Simulation summary

* Si(111), with one H on each top Si atom, reaction Si-H* + ZrCl4 → Si-ZrCl3* + HCl (ligand exchange on a hydrogen-ended surface), 1.15 nm² cell: r2SCAN+rVV10 (remark: its k-points omit Γ, so the gap may be too wide) highest occupied level of the slab relative to the vacuum level before the reaction -5.05 eV, E_LUMO of the slab vs. vacuum (before the step) -3.62 eV, post-reaction HOMO level of the slab relative to E_vac (any gaseous by-product removed) -5.11 eV
* amorphous SiO2 with 4.1 OH per nm², etch step (*O)2SiF2 + Cl2(g) → (*O)SiClF2 + *OCl (Cl2 breaking the Si-O back bond; once the site has reacted with 1 HF), at the Si that starts bonded to F at 1.57, F at 1.58, O at 1.61 and O at 1.61 Å, whose 1.61 Å bond breaks, 1.45 nm² cell: r2SCAN+rVV10 (remark: one patch of a glass that a learned potential made; one site of one small amorphous model; the surface is metastable, as it has a lower form) highest occupied level of the slab relative to the vacuum level before reaction -8.37 eV, energy of the lowest unoccupied state of the initial slab, referenced to vacuum -2.12 eV, Δμ_⊥ per cell (initial surface → TS, outward positive) -0.04 e Å